DFT results

| crystal | symmetry | case | functional | remark | result | lab value |
|---|---|---|---|---|---|---|
| trigonal HfNb3Mo2C3 | No. 156 | - | DFT (PBEsol) | - | electronic DOS in a window of about ±0.2 eV centered on the Fermi energy 0.494 states/eV per atom | - |
| InSb (indium antimonide) | - | - | DFT (PBEsol) | - | Vickers hardness predicted by an empirical model 3.029 GPa; longitudinal acoustic velocity (polycrystalline average) 3.509 km s⁻¹; transverse sound velocity v_t of the polycrystalline aggregate 1.878 km s⁻¹; Debye temperature from elastic wave velocities 191.7 K | Vickers hardness 2.2 GPa (sphalerite, 50 g load), longitudinal speed of sound 3.4 km/s, transverse speed of sound 1.91 km/s (293 K), Debye temperature 200 K (zincblende, from elastic constants) |
| hexagonal SiC (silicon carbide) | No. 187 | - | PET-OMat-S (machine-learned potential) | - | G_VRH 188.2 GPa; E_VRH 419.3 GPa; C11 518.8 GPa; C12 146.6 GPa; C13 -138.3 GPa; C33 853.4 GPa | SiC (hexagonal (α), P63mc): shear modulus 168.3 GPa (293 K); SiC (α, P63mc): Young's modulus 410 GPa (ceramic, sintered) |
| VNb3S4Se4 | P-3m1 | -1% biaxial strain in the (0001) plane | PBE+D3(BJ) | - | mean atomic volume 19 A^3/atom | - |
| tetragonal Co2NiSi6 | No. 139 | under biaxial strain of +1% in the (100) plane | DFT (PBE) | - | calculated bandgap energy 0.0 eV | - |
| monoclinic Co3PtNi8 | No. 12 | - | DFT (PBEsol) | - | electronic DOS in a window of about ±0.4 eV centered on the Fermi energy 1.367 states/eV per atom; near-E_F spin polarization -68.87 %; largest on-site spin moment 1.743 μ_B | - |
| rhombohedral NaBiSeTe | No. 160 | - | WC | doubtful: it includes the strain energy of another functional's geometry | enthalpy of formation -0.6 eV/atom | - |
| monoclinic PbZn5S2Se4 | No. 8 | - | DFT (PBEsol) | - | CBM effective mass 0.18 mₑ | - |
| tetragonal Fe2B (diiron boride) | No. 140 | - | DFT (PBEsol) | - | magnetic moment per atom 1.1 μB/atom | saturation moment per atom 1.27 μB (extrapolated to 0 K) |
| ferroelectric sodium nitrite | - | +2% uniaxial deformation along [010] | SCAN | - | CBM effective mass 3.07 mₑ | - |
| WTaCN | Pm | +4.5% biaxial strain in the (001) plane | SevenNet-0 (machine-learned potential) | - | strain-induced change in total energy 45.19 meV per atom; average in-plane stress (tensile positive) 11.05 GPa | - |
| cubic perovskite cesium magnesium fluoride | - | - | DFT-LDA | - | mean clamped-ion dielectric constant 2.522; n_avg (long-wavelength limit, mean over directions) 1.588; double refraction (n_e − n_o) 0.000 | - |
| B20 chromium monosilicide | - | (001) in-plane biaxial strain of +3%, no out-of-plane cell relaxation | r2SCAN meta-GGA | - | electronic DOS in a window of about ±0.2 eV centered on the Fermi energy 1.055 states/eV per atom; strain-induced change in total energy 32.94 meV per atom; average in-plane stress (tensile positive) 13.88 GPa | - |
| CdI2-type magnesium iodide | No. 164 | (0001) in-plane biaxial strain of +1.6%, no out-of-plane cell relaxation | r2SCAN+D3(BJ) | - | strain-induced change in total energy 3.370 meV per atom; average in-plane stress (tensile positive) 0.950 GPa | - |
| Fe2GeC4 | Fd-3m | on the lattice of Fe2GeO4 | optB88-vdW | - | electronic DOS in a window of about ±0.4 eV centered on the Fermi energy 0.631 states/eV per atom; near-E_F spin polarization -8.46 %; largest on-site spin moment 1.544 μ_B | - |
| rhombohedral LaLuO3 (lanthanum lutetium oxide) | No. 167 | - | PW91 | without LO-TO splitting | ω_max(Γ) 643 cm⁻¹ | - |